* orthorhombic La3AgZn3 (Imm2, #44): r2SCAN states at the Fermi level 0.90 per eV per atom
* monoclinic Pd3CuS (P2_1, #4): r2SCAN states at the Fermi level 0.51 per eV per atom
* tetragonal La2Rh3CuP4 (P-4m2, #115): r2SCAN states at the Fermi level 0.42 per eV per atom
* orthorhombic PdAg2Zn3 (Cmmm, #65): r2SCAN states at the Fermi level 0.27 per eV per atom
* tetragonal Ta5Mo4Cr (P4/mmm, #123): r2SCAN states at the Fermi level 0.69 per eV per atom
* orthorhombic Ti4NiN2 (Cmcm, #63): r2SCAN states at the Fermi level 0.58 per eV per atom
* orthorhombic Ca4InSnN2 (Amm2, #38): r2SCAN states at the Fermi level 0.20 per eV per atom
* monoclinic BaAu2As2 (C2/m, #12): r2SCAN states at the Fermi level 0.17 per eV per atom
* HfZr2NiAu2Al3 (Amm2): r2SCAN states at the Fermi level 0.35 per eV per atom
* cubic ZrRhZn4 (F-43m, #216): r2SCAN states at the Fermi level 1.00 per eV per atom
* hexagonal Ca2La3Ge3 (P6_3/mcm, #193): r2SCAN states at the Fermi level 0.11 per eV per atom
* La4Bi2Sb (I-42d): r2SCAN+rVV10 states at the Fermi level 0.93 per eV per atom